Calculated properties

Mn2BN (P63/mmc) was studied in DFT-r2SCAN, where its largest local moment equals 2.62 Bohr magnetons, its spontaneous magnetization equals 0.00 T, its Fermi-level spin polarization magnitude equals 0.00 % and its ferromagnetic stabilization energy relative to the lowest competing magnetic order equals -113 meV per magnetic atom.
Within DFT-r2SCAN, Ba3Os5O15 (P4/mbm, #127) is found to have a largest local moment of 1.03 Bohr magnetons, a spontaneous magnetization of 0.00 T, a Fermi-level spin polarization magnitude of 0.00 % and a ferromagnetic stabilization energy relative to the lowest competing magnetic order of -105 meV per magnetic atom.
ZrRuF8 (P-1) was studied in r²SCAN+rVV10, where its largest local moment equals 1.08 Bohr magnetons, its spontaneous magnetization equals 0.00 T and its ferromagnetic stabilization energy relative to the lowest competing magnetic order equals -1 meV per magnetic atom.
Within DFT-r2SCAN, ZrMo2O5 (P1, #1) (remark: the magnetic order is undecided) is found to have a largest local moment of 1.04 Bohr magnetons, a spontaneous magnetization of 0.00 T, a Fermi-level spin polarization magnitude of 0.00 % and a ferromagnetic stabilization energy relative to the lowest competing magnetic order of -3 meV per magnetic atom.
TiCrIr2 (I4/mmm, #139) was studied in DFT-r2SCAN, where its largest local moment equals 2.81 Bohr magnetons, its spontaneous magnetization equals 0.00 T, its Fermi-level spin polarization magnitude equals 0.00 % and its ferromagnetic stabilization energy relative to the lowest competing magnetic order equals -106 meV per magnetic atom.
TiIr2O6 (Pnnm, #58) was studied in DFT-r2SCAN (remark: the magnetic order is undecided), where its largest local moment equals 0.26 Bohr magnetons, its spontaneous magnetization equals 0.00 T, its Fermi-level spin polarization magnitude equals 0.00 % and its ferromagnetic stabilization energy relative to the lowest competing magnetic order equals -3 meV per magnetic atom.
Within r²SCAN+U, FeAlRh2O6 (Cm, #8) is found to have a largest local moment of 3.62 Bohr magnetons, a spontaneous magnetization of 0.00 T and a ferromagnetic stabilization energy relative to the lowest competing magnetic order of -194 meV per magnetic atom.
Within r²SCAN+rVV10, Fe3Ni3Sb4 (Cm, #8) (remark: the magnetic order is undecided) is found to have a largest local moment of 2.85 Bohr magnetons, a spontaneous magnetization of 0.57 T, a Fermi-level spin polarization magnitude of 24 % and a ferromagnetic stabilization energy relative to the lowest competing magnetic order of 0.0 meV per magnetic atom.
Fe7Sn (Im-3m, #229) was studied in DFT-r2SCAN, where its largest local moment equals 2.85 Bohr magnetons, its spontaneous magnetization equals 2.08 T, its Fermi-level spin polarization magnitude equals 21 % and its ferromagnetic stabilization energy relative to the lowest competing magnetic order equals 156 meV per magnetic atom.
Ni3Fe5AlCr3O15N (Cm) was studied in DFT-r2SCAN, where its largest local moment equals 3.85 Bohr magnetons, its spontaneous magnetization equals 0.41 T and its ferromagnetic stabilization energy relative to the lowest competing magnetic order equals -215 meV per magnetic atom.
Within DFT-r2SCAN, LiMnAl2 (Fm-3m, #225) (remark: the magnetic order is undecided) is found to have a largest local moment of 3.42 Bohr magnetons, a spontaneous magnetization of 0.69 T, a Fermi-level spin polarization magnitude of 52 % and a ferromagnetic stabilization energy relative to the lowest competing magnetic order of 1 meV per magnetic atom.
Within DFT-r2SCAN, Sc2Mn5 (C2, #5) (remark: the magnetic order is undecided) is found to have a largest local moment of 4.05 Bohr magnetons, a spontaneous magnetization of 0.00 T, a Fermi-level spin polarization magnitude of 0.00 % and a ferromagnetic stabilization energy relative to the lowest competing magnetic order of -223 meV per magnetic atom.
LuCuO3 (C2/m) was studied in r²SCAN+U (remark: the magnetic order is undecided), where its largest local moment equals 0.25 Bohr magnetons, its spontaneous magnetization equals 0.09 T, its Fermi-level spin polarization magnitude equals 55 % and its ferromagnetic stabilization energy relative to the lowest competing magnetic order equals 1 meV per magnetic atom.
Cu3HfO5 (P21) was studied in DFT-r2SCAN, where its largest local moment equals 0.59 Bohr magnetons, its spontaneous magnetization equals 0.00 T and its ferromagnetic stabilization energy relative to the lowest competing magnetic order equals -57 meV per magnetic atom.
In experiments on FeVO3 (phase not stated), the saturation moment per atom is 0.03 μB (4.2 K, at 11 kG, weak net moment, vibrating coil magnetometer). FeVO3 (R-3, #148) was studied in r²SCAN+U, where its largest local moment equals 3.87 Bohr magnetons, its spontaneous magnetization equals 0.69 T and its ferromagnetic stabilization energy relative to the lowest competing magnetic order equals -182 meV per magnetic atom.
Within DFT-PBEsol, CoZn (Pnma, #62) is found to have a largest local moment of 1.31 Bohr magnetons, a spontaneous magnetization of 0.63 T, a Fermi-level spin polarization magnitude of 66 % and a ferromagnetic stabilization energy relative to the lowest competing magnetic order of 41 meV per magnetic atom.